crystal  symmetry  functional  volume [Å³ per atom]
Hf3BeB4C  P-6m2, #187  r2SCAN  9.9
As2Te2Se  R-3m  r²SCAN+D4  26.8
Ta2Si2P5  R3m, #160  r²SCAN+rVV10  18.4
ZnSc6S4  Cmcm  r2SCAN  18.8
RuAs (ruthenium arsenide)  P63/mmc, #194  r2SCAN  15.8
BiRhTe  Pbca  r²SCAN+rVV10  23.7
HfZr5C6  C2/m, #12  r2SCAN  13.0
TiVAl4B12  P6/mmm, #191  r2SCAN  8.3